First-principles data

compound  space group  theory  remark  ΔE_mix vs. P-6m2 ScAgIn and P-6m2 ScAgAl [meV/atom]
Sc4Ag4AlIn3  Imm2  optB88-vdW  doubtful: it includes the strain energy of another functional's geometry  2.805